Al₂NbZr₃C₂ [P3m1] by DFT (r2SCAN) => reflectivity (450 nm) 47 %, reflectivity (550 nm) 43 %, reflectivity (633 nm) 46 %, reflectivity (650 nm) 47 %
LaMgPdAg [R3m] by DFT (r2SCAN) => reflectivity (450 nm) 38 %, reflectivity (550 nm) 53 %, reflectivity (633 nm) 63 %, reflectivity (650 nm) 65 %
Al₂CaSrSi₂ [P3̄m1] by DFT (r2SCAN) => reflectivity (450 nm) 44 %, reflectivity (550 nm) 38 %, reflectivity (633 nm) 28 %, reflectivity (650 nm) 26 %
Zr₆Ge₂Si [P6̄2m] by DFT (r2SCAN) => reflectivity (450 nm) 37 %, reflectivity (550 nm) 54 %, reflectivity (633 nm) 59 %, reflectivity (650 nm) 60 %
Sn₈Mg₃Ba₃ [Immm] by DFT (r2SCAN) => reflectivity (450 nm) 51 %, reflectivity (550 nm) 49 %, reflectivity (633 nm) 46 %, reflectivity (650 nm) 45 %
Al₂ZnMg₈ [Immm] by DFT (r2SCAN) => reflectivity (450 nm) 84 %, reflectivity (550 nm) 83 %, reflectivity (633 nm) 81 %, reflectivity (650 nm) 81 %
Sn₂Ga₃CuCa₃ [P6̄2m] by DFT (r2SCAN) => reflectivity (450 nm) 58 %, reflectivity (550 nm) 63 %, reflectivity (633 nm) 66 %, reflectivity (650 nm) 66 %
Rh₃SiB [P2₁/m] by DFT (r2SCAN) => reflectivity (450 nm) 45 %, reflectivity (550 nm) 47 %, reflectivity (633 nm) 50 %, reflectivity (650 nm) 51 %
Al₄La₃Ge₂ [C2/m] by DFT (r2SCAN) => reflectivity (450 nm) 45 %, reflectivity (550 nm) 46 %, reflectivity (633 nm) 52 %, reflectivity (650 nm) 53 %
MoWNb₆ [Amm2] by DFT (r2SCAN) => reflectivity (450 nm) 58 %, reflectivity (550 nm) 57 %, reflectivity (633 nm) 58 %, reflectivity (650 nm) 59 %
AlNi₆Mn [P4/mmm] by DFT (r2SCAN) => reflectivity (450 nm) 62 %, reflectivity (550 nm) 64 %, reflectivity (633 nm) 63 %, reflectivity (650 nm) 63 %
CoZr₆P₂ [P6̄2m] by DFT (r2SCAN) => reflectivity (450 nm) 52 %, reflectivity (550 nm) 55 %, reflectivity (633 nm) 55 %, reflectivity (650 nm) 56 %
BiLa₂O₂ [I4/mmm] by DFT (r2SCAN) => reflectivity (450 nm) 20 %, reflectivity (550 nm) 11 %, reflectivity (633 nm) 40 %, reflectivity (650 nm) 50 %
CuPdIrZr [Pmmm] by DFT (r2SCAN) => reflectivity (450 nm) 65 %, reflectivity (550 nm) 65 %, reflectivity (633 nm) 62 %, reflectivity (650 nm) 62 %
AuLa₄GeN [Cmcm] by DFT (r2SCAN) => reflectivity (450 nm) 43 %, reflectivity (550 nm) 43 %, reflectivity (633 nm) 47 %, reflectivity (650 nm) 48 %
bcc Sn [Im3̄m] by DFT (r2SCAN) => reflectivity (450 nm) 90 %, reflectivity (550 nm) 87 %, reflectivity (633 nm) 86 %, reflectivity (650 nm) 85 %
SrAu2Zn9 [I41/amd] by DFT (r2SCAN) => reflectivity (450 nm) 66 %, reflectivity (550 nm) 67 %, reflectivity (633 nm) 67 %, reflectivity (650 nm) 68 %
VAsP [C2/m] by DFT (r2SCAN) => reflectivity (450 nm) 51 %, reflectivity (550 nm) 51 %, reflectivity (633 nm) 48 %, reflectivity (650 nm) 48 %
Pd₇Nb [I4/mmm] by DFT (r2SCAN) => reflectivity (450 nm) 63 %, reflectivity (550 nm) 64 %, reflectivity (633 nm) 67 %, reflectivity (650 nm) 68 %
Sn₃Ir₂RhMg₃ [P6̄2m] by DFT (r2SCAN) => reflectivity (450 nm) 37 %, reflectivity (550 nm) 49 %, reflectivity (633 nm) 53 %, reflectivity (650 nm) 54 %
Pt₆YSb [P4/mmm] by DFT (r2SCAN) => reflectivity (450 nm) 58 %, reflectivity (550 nm) 53 %, reflectivity (633 nm) 55 %, reflectivity (650 nm) 54 %
Ti₃C [Immm] by DFT (r2SCAN) => reflectivity (450 nm) 45 %, reflectivity (550 nm) 47 %, reflectivity (633 nm) 48 %, reflectivity (650 nm) 48 %
Zn₂Ho [Imma] by DFT (r2SCAN) => reflectivity (450 nm) 43 %, reflectivity (550 nm) 54 %, reflectivity (633 nm) 57 %, reflectivity (650 nm) 59 %
AuAg₄Pt [P4/mmm] by DFT (r2SCAN) => reflectivity (450 nm) 57 %, reflectivity (550 nm) 67 %, reflectivity (633 nm) 75 %, reflectivity (650 nm) 75 %